First-principles data

Compound, Symmetry, Case, Theory, Remark, Result
gaseous Ga(NMe2), -, name: (dimethylamido)gallium, G0W0@ωB97X-D3(BJ)//ωB97X-D3(BJ), not checked against measurements, "vertical ionization energy from occupied level 8 (counted from the HOMO, degenerate levels as one) 16.0 eV; vertical ionization energy from occupied level 9 (counted from the HOMO, degenerate levels as one) 19.9 eV; vertical ionization energy from occupied level 10 (counted from the HOMO, degenerate levels as one) 22.8 eV; vertical ionization energy from occupied level 11 (counted from the HOMO, degenerate levels as one) 25.6 eV; vertical ionization energy from occupied level 12 (counted from the HOMO, degenerate levels as one) 27.3 eV"
tetragonal (P42/nmc) Hf0.5Zr0.5O2 with Y on 3.12% of the cation sites and P on 3.12% of the cation sites, -, "stress-free, one quasi-random Hf15Zr15YPO64 cell", hybrid DFT (HSE06), not checked against measurements, shortest axis of the pseudocubic unit cell 5.074 Å; intermediate-length cell edge in the pseudocubic setting 5.078 Å; longest pseudocubic lattice parameter 5.193 Å
rutile GeO2, P42/mnm, "Al on Ge's site next to Ga on Ge's site, charge -1, spin 1/2, about Cs symmetry, nucleus: Ge with 6 O at 1.83 to 1.95 Å, 1.95 Å from the atom with the most spin", r2SCAN on HSE06 geometries, the isotropic part lacks core polarization, isotropic ⁷³Ge hyperfine constant 8.83 MHz; ⁷³Ge axial hyperfine parameter b (defined by A∥ = a + 2b) 0.28 MHz
aqueous-phase conversion of [Y(C2O4)(H2O)7]⁺ to [Y(C2O4)(OH)(H2O)5] with release of H2O and H⁺, -, "ligand, in any protonation state: oxalate", LC-ωPBE-D3(BJ)/SMD//B3LYP-D4 with no outer waters and a literature proton hydration energy, the same calculation in ωB97M-V/SMD missed its lab check; the method's mean absolute error on like measurements is 4.1 log units, pKa value at 25 °C 7.7
non-crystalline Ga-Zn oxide of metal composition Ga:Zn = 2:1, -, "O atom (neighbours Ga at 1.83 Å (which has 4 O), Ga at 1.93 Å (4 O), Ga at 2.11 Å (5 O); 1.51 Å from the defect) at an O vacancy (charge +2; the missing O was bonded to 3 Ga; nearest metals Ga at 1.9 Å, Ga at 1.9 Å, Ga at 2.1 Å, Ga at 3.2 Å and Zn at 3.5 Å), 1 eV broadening, energy scale calibrated to ZnO's measured peak", LAK with a full core hole on r2SCAN geometries, such values missed their lab check; a learned potential made the glass; includes a lasting rearrangement of the glass, "oxygen K-edge photoabsorption onset (defined by σ reaching 0.25 Mb) 532.42 eV; normalized first moment of the O K-edge XAS spectrum over 528–548 eV 538.30 eV; energy position of peak 1 of 2 in the O K-edge X-ray absorption near-edge structure 534.0 eV; E_peak (O K-edge XAS, 2nd of 2 peaks) 540.1 eV"
HfZrO4, Pc, "W on Hf's site, polar orthorhombic phase, Hf and Zr in alternate (001) planes, charge -1, spin 3/2, about C1 symmetry, nucleus: Zr with 7 O at 2.05 to 2.29 Å, 3.42 Å from the atom with the most spin", r2SCAN on HSE06 geometries, hardly checked against measurements for such a metal; the isotropic part is numerically unsure by about 3 MHz; the isotropic part lacks core polarization; in a test radical the isotropic part was over 25% off the all-electron value, ⁹¹Zr isotropic hyperfine coupling constant -3.71 MHz
H-modified Mo(110) (3.6 H nm⁻² added to the bare surface), -, "recoil ejection of MoH from the surface, kick along the outward normal to the group MoH as a whole with ligands that it shared with its neighbours, which has 10 Mo-Mo and 2 H-Mo bonds to the surface and whose Mo lies 1.07 Å below the highest atom, 0.84 nm² cell at 0 K", PBEsol on r2SCAN geometries, the same calculation in r2SCAN missed its lab check on differences between elements' cohesive energies, energy required to fully detach neutral MoH without re-optimisation of either fragment 10.09 eV
diamond (Fd-3m) with Sb on 1.56% of the C sites (2.8×10²¹ cm⁻³), -, "periodic array of neutral dopants, at the undoped r2SCAN lattice, no spin-orbit coupling", LAK on r2SCAN geometries, the same calculation in HSE06 missed its lab check, optical effective mass m*_opt from rigidly filling the undoped host's conduction band with as many electrons 0.431 m₀; unscreened plasmon energy of the undoped host at matched electron density in the rigid-band approximation (RBA) 2.98 eV
reaction H2O2* → OOH* + H* on Ir(111) precovered with 1.9 hfac per nm², -, "1.61 nm² cell, hfac: hexafluoroacetylacetonate", r2SCAN+rVV10//rev-vdW-DF2, "the same calculation in rev-vdW-DF2 missed its lab check on clean surfaces' barriers; the barrier may be far too high, as the path may not begin at the reactant's lowest pose; any barrier to entering the layer is left out; only an estimate, as no saddle converged; a reactant or product has no intact minimum; further bonds break past the saddle", ETS relative to the gas-phase reactant -0.45 eV
non-crystalline In-Ga oxide of metal composition In:Ga = 1:2, -, "Ga atom (bonded to 4 O; 3.05 Å from the defect) at an O vacancy holding two H (charge 0; as two H on metals; the missing O was bonded to 2 Ga; nearest metals Ga at 1.7 Å, Ga at 1.9 Å, Ga at 2.6 Å, In at 3.4 Å and In at 3.5 Å)", LAK on r2SCAN geometries, such values missed their lab check; a learned potential made the glass; includes a lasting rearrangement of the glass, ⁷¹Ga quadrupole coupling C_Q (eQV_zz/h) 11.3 MHz
"(Zn, Ge) co-doped layered hexagonal AlN with 4.17% Zn and 4.17% Ge on the cation sites, layers held flat", -, "stress-free, one quasi-random Al44Zn2Ge2N48 cell", r2SCAN+rVV10, -, Bader charge of Al (average) 2.53 e; Bader charge of Zn (average) 1.16 e; Bader charge of Ge (average) 2.16 e; Bader charge of N (average) -2.46 e
β-Si3N4(0001) with 6.0 NH2/nm² and 6.0 NH/nm², -, "band of the antisymmetric N-H stretch of weakly hydrogen-bonded NH2 bonded to Hf and Si (the lower in wavenumber of 2 such; one mode per cell) at the reacting site after the step N-H* + N-HfCl3* → (N)2HfCl2* + HCl (earlier: HfCl4 binds at N-H and loses Cl as HCl), 1.5 nm² cell", DFT (PBEsol), "not checked against measurements; another conformer than in r2SCAN+rVV10; the product may have lower forms; rough, from few k-points", "absolute IR intensity A per cell (E ∥ surface, both directions summed) 28 km/mol"
gaseous Ir(MeCp)(CO), -, name: carbonyl(methylcyclopentadienyl)iridium, binary-encounter-Bethe (BEB) theory on G0W0 levels//ωB97X-D3(BJ), not checked against measurements; a ground state's spin is unsure, σ_max (total electron-impact ionization) 25.4 Å²; electron energy E_max at peak ionization cross section 73 eV
aqueous-phase Zr–O bond scission in the ZrO2 cluster model Zr(OH)3-OZr(OH)3 by CH3COOH, -, "3 further explicit waters, etchant at 1 mol/L, a path on which the metal first binds the new group", ωB97M-V/C-PCM//B3LYP-D4, "this method missed its lab check; includes the metal's uptake of water; the metal may hold too few waters; forms with a further bridge, which can be much lower, were left out", "Gibbs free energy of the reactant complex relative to the separated reactants at 25 °C -91.0 kJ/mol; ΔG‡(TS1) vs. separated reactants (Zr–O formation + H transfer, 25 °C) -84.1 kJ/mol; Gibbs free energy at 25 °C of intermediate Int1 (after the metal binds a new ligand other than water, before bond cleavage) referenced to the infinitely separated reactants -160.1 kJ/mol; free energy of intermediate 2, with the bond unbroken and a new non-aqua ligand on the metal centre, relative to the isolated reactants at 25 °C -111.3 kJ/mol; G(TS3, Zr-O breaking) − ΣG(isolated reactants) at 25 °C -100.8 kJ/mol; free energy of the product complex with respect to the isolated reactants at 25 °C -116.4 kJ/mol"
baddeleyite-type HfO2, -, "substitutional carbon on the oxygen site paired with substitutional lutetium on the hafnium site, charge +3, on the O site with 3 Hf at 2.04 to 2.14 Å, atom: C with 2 O at 1.32 to 1.33 Å and 2 Hf at 2.39 to 2.65 Å, part of the defect", DFT (r2SCAN), -, QTAIM atomic charge of C in the ground state 1.16 e
AlN, -, "substitutional yttrium on the aluminum site paired with a nitrogen vacancy defect, charge -1, spin 1, about Cs symmetry, nucleus: Y with 4 N at 2.20 to 2.89 Å, part of the defect and with the most spin", hybrid DFT (HSE06), "hardly checked against measurements for such a metal; the ground state is unsure; the orbital term is left out, and may be large; the isotropic part lacks core polarization", ⁸⁹Y principal hyperfine coupling constant (smallest in magnitude) -5.07 MHz; intermediate-magnitude principal component of A(⁸⁹Y) -10.5 MHz; largest-magnitude principal value of the ⁸⁹Y hyperfine tensor -18.3 MHz
"orthorhombic (oIII, Pca2_1) ZrO2 with 3.12% of its oxygen sites left vacant without charge compensation", -, "(111) film at 0% biaxial strain, Zr32O62 cell, uniform polarization reversal with the polar and spacer layers swapping roles", DFT (PBEsol), the same calculation in r2SCAN+rVV10 missed its lab check; real films switch at far lower fields, "ideal coercive field from the steepest point of the switching energy profile, forward 11.4 MV/cm; backward-switching intrinsic Ec, from the steepest gradient of the energy–polarization path 8.0 MV/cm"
interstitial Ga near the interface of amorphous SiO2 on amorphous InGaZnO4 (model 2), -, "2.3 Å into the amorphous SiO2 from interface 2, bonded to 4 O at charge +3, bonded to 1 O at charge +1", hybrid DFT (HSE06), one site in one model; not converged with the cell's size; its depth differs with its charge; this method missed its lab check; includes rebonding, configuration-coordinate difference ΔQ between the +3 and +1 charge states 34.0 amu^½ Å
atomic Si adsorbed on Si-terminated Mo3Si(110) precovered with 17.7 F per nm², -, 1.35 nm² cell, optB88-vdW//rev-vdW-DF2, "the same calculation in rev-vdW-DF2 missed its lab check on clean surfaces; the surface itself rearranges; the layer rearranges into a higher form than its reference, and a lower one may exist; an adsorbed state may be short-lived", energy of formation from SiH4(g) and H2(g) 2.63 eV; adsorption energy penalty vs. the clean surface (positive = weaker binding) 3.02 eV
YAG (Y3Al5O12), Ia-3d, interstitial Ag, r2SCAN with HSE06 band edges, a lower state may be missing; such peaks were too low in GaN, "Eem (radiative e⁻ capture, initial charge +2) 3.63 eV"
"amorphous mixed oxide of indium, gallium and zinc in the atomic proportions 1:3:6", -, "O atom (neighbours Ga at 1.87 Å (which has 5 O), Zn at 1.87 Å (4 O), Zn at 2.00 Å (5 O); 3.89 Å from the defect) at an O vacancy holding one H (charge -1; as H on metal; the missing O was bonded to 1 In, 1 Ga and 2 Zn; nearest metals Zn at 1.5 Å, Ga at 1.7 Å, Zn at 2.0 Å, In at 2.6 Å and Ga at 3.5 Å)", r2SCAN ΔSCF, "not checked against measurements; a learned potential made the glass; metals trap two of the electrons, and in HSE06 such forms are almost never as stable as charge +1; without the cell's charged background, about 0.2 eV higher per unit of positive charge", O 1s core-level binding energy shift relative to the O average in the defect-free film -0.36 eV
ordered In0.25Al0.75As, #215, "substitutional copper on the indium site, an ordered alloy", r2SCAN with HSE06 band edges + a polaron self-interaction correction, such peaks were too low in GaN; this method missed its lab check on levels, "Eem (radiative e⁻ capture, initial charge -1) 0.77 eV"
WS2, -, "sulfur recoil atom, 2H polytype, bonded to 3 W, 150-atom cell at 0 K, at r2SCAN+rVV10's lattice, kicked about 3° off [0001], 47° from pointing at a bonded neighbour, on a line that passes 0.2 Å from the S atom 3.1 Å ahead, one trajectory after a recoil of 35.7 eV", HSE06 on r2SCAN geometries, not checked against measurements, E_stored (relaxed defect configuration) 6.57 eV
In vacancy near the interface of Al2O3 on In-terminated InP(001), -, "0.2 Å into the InP from interface 1, the upper cation-terminated (001) face of InP against Al2O3, at a site bonded to 3 O + 2 P", hybrid DFT (HSE06), one site in one model; a metastable level; includes a wider rearrangement of the stack; not converged with the cell's size; this method missed its lab check; includes rebonding, "optical (vertical) defect level for charge -1 → 0, referenced to the valence band edge of InP 0.17 eV; energy gained by relaxing the defect in charge state 0 from the geometry of charge state -1 0.83 eV; configuration-coordinate difference ΔQ between the 0 and -1 charge states 11.5 amu^½ Å"